Computed values

compound & case & method & remark & relative energy of the transition state (zero: separated neutral dangling bond and H₂O gas molecule) [eV] \\
\hline
a Si dangling bond (backed by two Si and one Ge) near the interface of HfO2/SiO2 on Si0.75Ge0.25(001) strained to Si & 0.4 Å into the Si0.75Ge0.25 from interface 1, the upper (001) face of Si0.75Ge0.25 against SiO2, total charge 0, reaction: Si• + H2O → Si-OH + H & r²SCAN & one path at one site in one model; the released atom ends up bonded, not free; an end point may not be fully relaxed; not checked against measurements & 0.71 \\